formula & space group & system & theory & remark & result \\
\hline
(111) Ga1 Ti3 surface & #221 & thickness t = 6.9 Å & SG4 & - & surface formation energy 2.20 J/m^2 \\
Pb4 S6 Se1 Sn3 & #8 & V(Pb)× center (site 4 of 4), 42-atom supercell, elemental reference states & r²SCAN & doubtful & defect formation enthalpy ΔH_f 1.22 eV \\
AgBiSF2 & Cmcm & (100) surface, 7.6 Å film & HISS+SOC & - & ionization energy 7.33 eV \\
RbTbCdTe3 & Cmcm & - & GGA-PBEsol & not the ground state & maximum local spin moment 5.823 μB \\
Au5Ag6Cu & Immm & - & r²SCAN & - & E_f -0.05 eV/atom \\
As1 Sc5 Te5 & #12 & - & HSE06 & - & density of states within about 0.4 eV of the Fermi energy 0.334 states/eV per atom \\
Au1 Hg1 S1 & #12 & - & r²SCAN & - & Voigt–Reuss–Hill shear modulus 5.21 GPa; Young's modulus (Voigt–Reuss–Hill average) 14.83 GPa; Hill-averaged Poisson ratio 0.423; v_L (polycrystal) 2.026 km/s; shear sound speed (polycrystalline) 0.740 km/s; Debye temperature from elastic constants 85.56 K \\
Hf1 N1 Zr2 & #166 & - & GGA-PBEsol & - & C13 70.55 GPa; C33 260.0 GPa; C44 35.46 GPa; Hill-averaged Poisson ratio 0.311; v_L (polycrystal) 4.969 km/s; shear sound speed (polycrystalline) 2.600 km/s \\